Simulation summary

According to r2SCAN, Fe5ZnAl2 (I4/mmm) has a net magnetic moment μ of 1.52 μ_B/atom. According to r2SCAN, Sc3MgN (C2/m) has a net magnetic moment μ of 0.18 μ_B/atom. At the r2SCAN level, SrSbTeO6 (P-31c) shows a net magnetic moment μ of 0.00 μ_B/atom. At the r2SCAN+rVV10 level, C5H6CoO4 (P2/c) shows a net magnetic moment μ of 0.00 μ_B/atom.